Computed values

Crystal	Space group	System	Method	Seebeck coefficient at 300 K (doping 1e+18 per cm³) [μV/K]	Seebeck coefficient at 300 K (doping 1e+19 per cm³) [μV/K]	Seebeck coefficient at 300 K (doping 1e+20 per cm³) [μV/K]	Seebeck coefficient at 300 K (doping 1e+21 per cm³) [μV/K]
MgAl₂Si₂	P3̄m1	CB electrons	HSE06 + SOC	-18	-18	-22	-34